{"formula": "GaN", "case": "Sn on the Ga site next to Mn on the Ga site (Sn_Ga–Mn_Ga), Q = +1, S = 2, ~C1", "xc": "DD-PBE0 on HSE06 geometries", "total spin population on the Ga atoms [electrons]": 0.10, "total spin population on the Mn atoms [electrons]": 3.76, "total spin population on the N atoms [electrons]": 0.13, "total spin population on the Sn atoms [electrons]": 0.01}